- rhombohedral MgMn$_{2}$(BO$_{3}$)$_{2}$ (space group R$\bar{3}$): r²SCAN+U rms displacement at 298 K (O, c) 0.099 Å, rms displacement at 298 K (O, perpendicular to c) 0.075 Å
- Mn3CrO6 (space group R-3), at 300 K: r²SCAN+U lattice thermal conductivity within one 100 nm grain (a) 4.5 W/(m K), lattice thermal conductivity within one 100 nm grain (b) 4.5 W/(m K), lattice thermal conductivity within one 100 nm grain (c) 4.2 W/(m K)
- BaBi4O6Br2 (space group I4/mmm), holes: r²SCAN+SOC (remark: The undoped crystal's own electrons and holes change the coefficient by 10 μV/K or more up to 10²¹ per cm³ at 300 K, up to 10²¹ at 600 K and up to 10²¹ at 900 K, and the second set's often at heavier doping and lower temperature too. Those values, of which some even have their sign reversed, hang on the overlap, and on giving electrons and holes the same relaxation time. r2SCAN can close a real gap. HSE06 gives these bands a gap of 0.05 eV) highest power factor over relaxation time (300 K) 0.12 ×10¹⁰ W/(m K² s), highest power factor over relaxation time (600 K) 0.37 ×10¹⁰ W/(m K² s), highest power factor over relaxation time (900 K) 0.38 ×10¹⁰ W/(m K² s)
- La₃MnAlSe₇ (space group No. 173), evaluated at temperature T = 300 K: r²SCAN+rVV10 lattice thermal conductivity 1.2 W/(m K), isotopically pure lattice thermal conductivity 1.2 W/(m K), lattice thermal conductivity in 100 nm grains 0.91 W/(m K), lattice thermal diffusivity 0.80 mm²/s, isochoric heat capacity 1.54 MJ/(m³ K), heat capacity weighted anharmonic linewidth percent of frequency 2.1